Simulation summary

Crystal  Space group  Method  Result
Sr<sub>2</sub>CoPd<sub>3</sub>Ga<sub>4</sub>  P-4m2  DFT-PBEsol  DOS within ~0.2 eV of E<sub>F</sub> 0.562 states/eV per atom; maximum local spin moment 0.000 μB
ZrMnNi6  P4/mmm  AM05  DOS within ~0.2 eV of E<sub>F</sub> 0.874 states/eV per atom; spin polarization near the Fermi level -15.37 %; maximum local spin moment 3.299 μB
NbTa<sub>4</sub>Mo  C2/m  DFT-PBEsol  DOS within ~0.2 eV of E<sub>F</sub> 1.043 states/eV per atom; G<sub>VRH</sub> 63.50 GPa; Hill Young's modulus E<sub>H</sub> 173.2 GPa; Poisson's ratio from the Hill-averaged bulk and shear moduli 0.364; longitudinal sound velocity v<sub>l</sub> (polycrystalline) 4.500 km/s; transverse sound velocity v<sub>t</sub> of the polycrystalline aggregate 2.080 km/s
FePd<sub>3</sub>Ni<sub>4</sub>  I4/mmm  vdW-DF-cx  DOS within ~0.2 eV of E<sub>F</sub> 0.985 states/eV per atom; spin polarization near the Fermi level -62.65 %; maximum local spin moment 3.008 μB
CuAl<sub>8</sub>  I4/mmm  DFT-PBEsol  DOS within ~0.2 eV of E<sub>F</sub> 0.330 states/eV per atom
InSnSb  P6<sub>3</sub>mc  r2SCAN+rVV10  DOS within ~0.2 eV of E<sub>F</sub> 0.381 states/eV per atom
La<sub>5</sub>Ag<sub>4</sub>Sn  P4/mmm  DFT-HSE06  DOS within ~0.2 eV of E<sub>F</sub> 0.695 states/eV per atom
PdPtNiSi<sub>3</sub>  Pmm2  DFT-PBEsol  DOS within ~0.2 eV of E<sub>F</sub> 0.336 states/eV per atom